DFT results

- Sn4FeAl2O (No. 164): DFT (LDA) (remark: doubtful: it includes the strain energy of another functional's geometry) E_form -0.06 eV per atom
- Nb6C5N (P-31m): DFT (LDA) (remark: doubtful: it includes the strain energy of another functional's geometry) E_form -0.76 eV per atom